DFT results

formula	system	theory	adsorption energy of CO by a learned potential, which relaxed the structure [eV]
cubic perovskite RbPaO₃	(110) face, slab: large	PET-MAD, on a structure that it relaxed and DFT didn't	-0.49